Computed values

With r2SCAN ΔSCF on r2SCAN+rVV10 geometries, we obtain for a surface Ru atom (bonded to O and 9 Ru, and to Cl of the adsorbate; 1.1 Å below the adsorbate-free surface's top heavy atom; one of 2 alike) beside reacted SnCl4 (split into Cl3Sn (on O and Ru) and Cl (on Ru)) on (2×2)-O/Ru(0001) (0.25 ML, hcp hollow) (adsorbate coverage of 0.99 per nm²) (remark: its lab check passed, but had no case like this; other products may be lower) a core-level Ru 3d5/2 binding energy (from the Fermi level, calibrated to one measured line) of 280.14 eV, a core-level Ru 3d5/2 binding-energy shift (relative to the substrate's own line) of 0.15 eV, an initial-state part of the Ru 3d5/2 shift (relative to the substrate's own line) of 0.21 eV and a final-state (screening) part of the Ru 3d5/2 shift (relative to the substrate's own line) of -0.06 eV. With r2SCAN ΔSCF on r2SCAN+rVV10 geometries, we obtain for a surface Ru atom (bonded to 6 Al and 4 Ru, and to Mo of the adsorbate; 0.2 Å below the adsorbate-free surface's top heavy atom) beside reacted MoF6 (split into F5Mo (on Al and Ru) and F (on Al and Ru)) on RuAl(110) (clean surface) (adsorbate coverage of 1.00 per nm²) (remark: its lab check passed, but had no case like this; its calibration, in a metal, may not carry over; other products may be lower) a core-level Ru 3d5/2 binding energy (from the Fermi level, calibrated to one measured line) of 279.51 eV.